DFT results

Within DFT-r2SCAN, SiGeO4 (space group I41md) is found to have a volume of 8.5 Å³ per atom.